1,3-dimethylimidazol-2-ylidene adsorbed on amorphous SiO2 with 4.1 Si-CH3 per nm², coverage 0.69 per nm², intact by RPBE-D3//r2SCAN+rVV10 (remark: not checked against measurements; one small patch, and a learned potential made the glass) → adsorption energy, negative when adsorption is favourable -0.77 eV
CHF₃/hydroxylated m-ZrO₂(1̄11), bridging OH density 4.5 nm⁻², coverage 0.75 per nm², intact by RPBE-D3//r2SCAN+rVV10 (remark: not checked against measurements) → adsorption energy, negative when adsorption is favourable -0.37 eV